Calculations on wurtzite AlN with Mg on 12.5% of the cation sites and Zr on 12.5% of the cation sites, with the dopants filling whole columns along c (stress-free, Al36Mg6Zr6N48 cell) with r2SCAN (remark: not checked against measurements) yield a lattice constant a of 3.214 Å and a lattice constant c of 5.013 Å.
With LDA, we obtain for cation-deficient wurtzite GaN with 2.08% of cation sites vacant to compensate O on 6.25% of anion sites (unstrained Ga47N45O3 supercell) (remark: not checked against measurements) a lattice constant a of 3.154 Å and a lattice constant c of 5.133 Å.
With LDA, we obtain for anatase TiO2 ((001) film at +1% biaxial strain, space group I41/amd, the ideal anatase cell's axes a ≤ b) (remark: not checked against measurements) a lattice constant a of 3.780 Å, a lattice constant b of 3.780 Å, a lattice constant c of 9.319 Å and a volume per formula unit of 33.29 Å³.
Calculations on w-AlN:Er with Er at 16.7% of cation sites (fully relaxed, single Al40Er8N48 SQS) with r2SCAN (remark: not checked against measurements) yield a lattice constant a of 3.222 Å and a lattice constant c of 5.077 Å.